Computed values

r2SCAN+rVV10 run on Sn_n cluster (n = 5) adsorbed on a 1T-phase PtSe2 monolayer, prior to any reaction with the substrate (remark: this method missed its lab check) finished: energy change on going from the flat-lying to the heaped or upright form = -0.19 eV
rev-vdW-DF2 run on manganese cluster (n = 3) on a bare GaAs(110) substrate, prior to any reaction with the substrate (remark: the same calculation in r2SCAN+rVV10 missed its lab check; may include a change of the surface itself; an atom lies within the surface; rests on an intact structure that is metastable against reacting with the surface) finished: energy change on going from the flat-lying to the heaped or upright form = -0.11 eV
r2SCAN+rVV10 run on adsorbed niobium cluster of 6 atoms on clean distorted cubic TaN(100), prior to any reaction with the substrate (remark: this method missed its lab check; rests on an intact structure that is metastable against reacting with the surface; the slab's magnetism may be an artefact; a soft, vacancy-free slab, unlike the real crystal) finished: energy change on going from the flat-lying to the heaped or upright form = 1.47 eV
r2SCAN+rVV10 run on cluster of 4 cobalt atoms on hydroxylated monoclinic HfO2(-111) with terminal and bridging OH densities of 2.3 and 2.3 per nm², prior to any reaction with the substrate (remark: this method missed its lab check) finished: energy change on going from the flat-lying to the heaped or upright form = 0.32 eV
RPBE run on Zn6 cluster on Ti(0001), prior to any reaction with the substrate (remark: the same calculation in r2SCAN+rVV10 missed its lab check; a larger cell may hold a lower, longer shape; the slab's magnetism may be an artefact) finished: energy change on going from the flat-lying to the heaped or upright form = 0.65 eV